DFT results

| Compound | Space group | System | Functional | Remark | Result | measured |
|---|---|---|---|---|---|---|
| Rh4LaGe2 | P42/mnm | - | DFT (PBEsol) | - | elastic tensor component C33 286.6 GPa; elastic tensor component C44 78.98 GPa; Poisson's ratio from the Hill-averaged bulk and shear moduli 0.335; v_L (polycrystal) 5.208 km/s; polycrystalline transverse sound velocity 2.596 km/s; Debye characteristic temperature from elastic data 341.0 K | - |
| FeHf5Sb2 | C2/c | Zn substitutional on Fe, substitution level 1/4 | PBEsol+DMFT | - | maximum PM-phase persistent d-shell moment 0.389 μB; largest instantaneous d-electron local moment 1.803 μB | - |
| HfBi2CaO6 | R3 | Hg substitutional on Bi (site 2 of 2), substitution level 1/6 | DFT (LDA) | - | total spin magnetic moment of the cell 0.920 μB; largest single-site spin moment (m_max) 0.152 μB | - |
| Zr2N2AtI | C2/c | - | r2SCAN+D3(BJ) | - | directionally averaged hole effective mass (harmonic mean) 0.362 mₑ; ZrNAt–ZrNI mixing energy (Pmmn endmembers as reference) -0.510 meV per atom | - |
| Ni3Pt3Co | - | film, in (010) orientation,, ca. 7 Å thick, in the ordered crystal's own setting | BLYP | - | magnetization M 0.73 μB per atom | - |
| NbTi2C2N | I4mm | (1 1 0) face, thickness t = 13.0 Å | vdW-DF3-opt2 | - | electronic DOS in a window of about ±0.2 eV centered on the Fermi energy 0.374 states/eV per atom | - |
| Lu2MoO6 | I-42m | (101) surface, 15.4 Å film | r2SCAN+rVV10 | - | EA 3.21 eV | - |
| Ga6Ta10C | P-31m | Ge substitutional on Ga, substitution level 1/12 | r2SCAN+SOC | doubtful: it includes the strain energy of another functional's geometry | energy of substitution -0.40 eV | - |
| HfAs | R3m | neutral As-site vacancy (site 2 of 2), 28-atom simulation cell | hybrid DFT (HSE06) | - | electronic DOS in a window of about ±0.4 eV centered on the Fermi energy 0.260 states/eV per atom | - |
| W3Nb2Ta | P4/mmm | (1 0 1) face, thickness t = 12.2 Å | optB88-vdW | doubtful: it includes the strain energy of another functional's geometry | surface energy σ 3.35 J m⁻² | - |
| perovskite TiCaO3 | Pnma | Ba substitutional on Ca, substitution level 1/8 | SCAN0 | - | calculated largest energy gap near the Fermi level 4.923 eV; calculated occupied-unoccupied gap 4.923 eV | undoped TiCaO3 (Pnma): band gap = 3.62 eV |
| GaCuZr | P-6m2 | neutral Zr-site vacancy (site 1 of 2), 36-atom simulation cell | DFT (PBEsol) | - | electronic DOS in a window of about ±0.4 eV centered on the Fermi energy 0.584 states/eV per atom | - |
| AlWO4 | C2/m | Pd substitutional on Al, substitution level 1/8 | SG4 | - | energy of substitution 7.01 eV | - |
| rhombohedral KO3I | - | (11-20) face, thickness t = 9.2 Å | PBEsol+D3(BJ) | - | EA 3.05 eV | - |
| Co3AlMo2Ti6 | Cmmm | - | EAM (force field) | - | polycrystalline shear modulus in the Voigt-Reuss-Hill approximation 37.33 GPa; Hill-averaged Young's modulus 101.8 GPa; highest Γ-point phonon frequency of the simulation cell 316.1 cm^-1; Ti3MoAl2–Ti3MoCo2 mixing energy (Cmmm endmembers as reference) 8.846 meV per atom; Poisson's ratio from the Hill-averaged bulk and shear moduli 0.364; v_L (polycrystal) 5.379 km/s | - |
| Pd2Fe5Mn | Cmmm | Cd substitutional on Pd, substitution level 1/8 | DFT (PBEsol) | - | electronic DOS in a window of about ±0.4 eV centered on the Fermi energy 0.945 states/eV per atom; spin polarization near E_F -35.85 %; total spin magnetic moment of the cell 69.54 μB; largest single-site spin moment (m_max) 3.381 μB | - |